First-principles data

Q: What does vdW-DF-C09 give for Ta2TiMo9 [Immm] (remark: doubtful: it includes the strain energy of another functional's geometry)?
A: The excess enthalpy over a mechanical mixture of Immm TiMo3 and Immm TaMo3 is -3.721 meV per atom.